PET-OMat-S (machine-learned potential) gives the (100) surface of MgSnN2 (Pna21) (11.8 Å film) a surface energy of 1.5 J/m².

hybrid DFT (HSE06) predicts that neutral interstitial selenium in LaY4Se5 (R-3m) (30-atom cell, from the pure elements) (remark: doubtful: it includes the strain energy of another functional's geometry) has a defect formation energy of 0.7 eV.

DFT (LDA) gives arsenic incorporated on the tellurium sublattice (site 1 of 6) in TiMo3S2Te6 (P3m1) (1 in 24) a density of states within about 0.4 eV of the Fermi level of 0.309 states/eV per atom.

hybrid DFT (HSE06) predicts that a neutral As vacancy (site 2 of 3) in In6NAs5 (Cm) (36-atom cell, from the pure elements) (remark: doubtful: it includes the strain energy of another functional's geometry) has a defect formation energy of 2.3 eV.

hybrid DFT (HSE06) predicts that the (010) surface plane of ordered Mg0.5Cd0.25Zn0.25S (Cm) (4.0 Å film) has an electron affinity of 3.0 eV.

r²SCAN+D3(BJ) gives a two-dimensional (2D) nanosheet of Mn2CoO6 (P-31m) (1 layer) a net moment of 0.8 μB per atom.

DFT (r2SCAN) predicts that gallium incorporated on the aluminum sublattice (site 2 of 3) in Pt2NiAl3 (R3m) (16.7% Ga) has a lattice constant a of 4.038 Å, a lattice constant c of 20.99 Å, a mean distance from the doped site to its 10 nearest neighbours of 2.764 Å and a change in volume per atom of 0.101 %.

HISS predicts that the (001) surface plane of Ti2VCN2 (I4/mmm) (12.7 Å film) has a theoretical band gap of 0.0 eV.

DFT (LDA) predicts that a neutral carbon vacancy defect in ScFeCo2C (P4/mmm) (30-atom cell, from the pure elements) (remark: doubtful: it includes the strain energy of another functional's geometry) has a defect formation energy of 2.3 eV.

AM05 predicts that the (101) surface plane of LaRhAsF (P4/nmm) (10.9 Å film) (remark: doubtful: it includes the strain energy of another functional's geometry) has a surface energy of 1.0 J/m².

DFT (r2SCAN) predicts that cobalt incorporated on the iron sublattice in KLaFe2O6 (P4/mmm) (1 in 8) has a substitution energy of 1.4 eV.

hybrid DFT (HSE06) predicts that CaRhCoP2 (I-4m2) has a density of states within about 0.2 eV of the Fermi level of 0.333 states/eV per atom, a spin polarisation near the Fermi level of 20.55 % and a largest spin moment on one atom of 1.388 μB.

SevenNet-l3i5+D3(BJ) (machine-learned potential) gives lithium incorporated on the boron sublattice in chalcopyrite CuBS2 (1 in 10) a substitution energy of -0.6 eV.

hybrid DFT (HSE06) predicts that the (001) surface of ZrAg4 (Immm) (14.5 Å film) (remark: doubtful: it includes the strain energy of another functional's geometry) has a surface energy of 0.8 J/m².

r²SCAN+D3(BJ) gives a sheet of Re2SSeTe2 (P-1) (3 layers) a mean distance to the nearest neighbour of 2.480 Å, a height between the outermost atoms of 16.53 Å and a mean spacing of the layers of 6.542 Å.

HISS predicts that ordered W0.4Mo0.6S1.2Se0.8 (Cm) has a theoretical widest gap near the Fermi level of 1.535 eV and a theoretical gap between filled and empty levels of 1.535 eV.

hybrid DFT (HSE06) gives CsTlF2 (C2/m) a shortest distance between two atoms of 2.364 Å.

hybrid DFT (HSE06) gives the (010) surface plane of Mo3Ag (Cmmm) (6.5 Å film) a work function of 4.6 eV.

PET-OMAD-S (machine-learned potential) predicts that HfZrTaSe6 (R3) (remark: doubtful: it includes the strain energy of another functional's geometry) has an energy of mixing from Zr2TaSe6 and Hf2TaSe6 in the R-3 structure of 0.236 meV/atom.

hybrid DFT (HSE06) predicts that AgSn2GeAs4 (I-42m) has a density of states within about 0.4 eV of the Fermi level of 0.293 states/eV per atom.

PBEsol+DMFT gives a thin film exposing the (001) face of Ba2CoN2 (about 13 Å thick (on the ordered crystal's own axes), with C for the outermost N) a largest lasting moment of a d shell in the paramagnet of 1.735 μB and a largest instantaneous moment of a d shell of 2.066 μB.

DFT-PBEsol gives neutral interstitial tellurium in ordered Cs0.5Rb0.5Te0.5Se0.5 (P3m1) (36-atom cell) a largest shift of a host atom of 2.541 Å.

SOGGA11 gives boron incorporated on the carbon sublattice (site 2 of 3) in Hf4Zr3C3N4 (Cm) (1 in 9) (remark: doubtful: it includes the strain energy of another functional's geometry) a substitution energy of 1.4 eV.

DFT (r2SCAN) predicts that neutral interstitial oxygen in ordered In0.625Ga0.375P (Cm) (32-atom cell) has a largest shift of a host atom of 0.433 Å.

DFT (r2SCAN) predicts that the (10-10) surface of MgCuP (P-62m) (10.9 Å film) has a mean distance to the nearest neighbour of 2.427 Å, a distance between the film's outermost nuclei of 9.720 Å and a shortest distance between two atoms of 2.327 Å.

DFT (r2SCAN) gives Al substituting for Hg (site 5 of 5) in CdHg5STe5 (Cm) (1 in 15) a lattice constant a of 15.09 Å, a lattice constant b of 4.601 Å, a lattice constant c of 12.85 Å, a mean distance from the doped site to its 4 nearest neighbours of 2.655 Å and a change in volume per atom of -0.410 %.

PBEsol+SOC predicts that the (100) surface plane of Pt4NiGa (Cmmm) (7.8 Å film) (remark: doubtful: it includes the strain energy of another functional's geometry) has a surface energy of 2.1 J/m².

SCAN+rVV10 gives Au2Ag3 (I4/mmm) a density of states within about 0.4 eV of the Fermi level of 0.237 states/eV per atom.

PBEsol+DMFT predicts that Li substituting for Ge in L12 Ni3Ge (Pm-3m) (1 in 8) has a largest lasting moment of a d shell in the paramagnet of 0.137 μB and a largest instantaneous moment of a d shell of 1.008 μB.

MACE-MPA-0 (machine-learned potential) predicts that V3Ni2 (I4/mmm) (remark: without LO-TO splitting) has a top optical phonon of 269 cm⁻¹.

DFT-PBEsol gives the (001) surface plane of La2Rh2Zn (C2/c) (7.7 Å film) a surface energy of 1.4 J/m².

DFT-PBEsol predicts that Ta5Mo (P-3m1) (remark: without LO-TO splitting) has a top optical phonon of 202 cm⁻¹.